Computed values

RuCoNiCu in I-4m2, (100) surface, 7.1 Å film by r2SCAN meta-GGA (remark: doubtful: it includes the strain energy of another functional's geometry) => surface energy σ 2.52 J m-2
MgTa2O6 in P42/mnm, (001) surface, 9.2 Å film by MACE-MPA-0 (machine-learned potential) => surface energy σ 1.67 J m-2
LuYNi2In in Amm2, (010) surface, 3.8 Å film by MACE-MPA-0 (machine-learned potential) => surface energy σ 1.15 J m-2
zinc-blende indium(III) antimonide, (1 1 0) surface plane, 11.5 Å thin film by revPBE (remark: doubtful: it includes the strain energy of another functional's geometry) => surface energy σ 0.32 J m-2
TaVN in P4/nmm, (1 0 0) surface plane, 7.6 Å thin film by DFT (PBEsol) => surface energy σ 3.31 J m-2
wurtzite lithium bromide, (10-10) surface plane, 3.6 Å thin film by PET-MAD-S 1.6+D3(BJ) (machine-learned potential) => surface energy σ 0.24 J m-2
Hg2ZnTe3 in Imm2, (0 1 0) surface plane, 6.9 Å thin film by DFT (PBE) => surface energy σ 0.14 J m-2
NbPdSi in Pnma, (0 0 1) surface plane, 7.4 Å thin film by DFT (PBEsol) => surface energy σ 2.51 J m-2
HfV3 in Cmmm, (1 0 0) surface plane, 9.2 Å thin film by PET-OMAD-S (machine-learned potential) => surface energy σ 2.11 J m-2
ScBC in P63/mmc, (11-20) surface, 8.7 Å film by PET-OMat-S (machine-learned potential) => surface energy σ 1.93 J m-2
hcp nickel, (10-10) surface plane, 17.2 Å thin film by DFT-LDA (remark: doubtful: it includes the strain energy of another functional's geometry) => surface energy σ 2.47 J m-2 [experiment: Ni (fcc, Fm-3m): mean surface energy 1.8 J/m²]
ordered PtGe0.5Si0.5 in Pmn2_1, (1 0 0) surface plane, 7.3 Å thin film by DFT (PBE) (remark: doubtful: it includes the strain energy of another functional's geometry) => surface energy σ 1.24 J m-2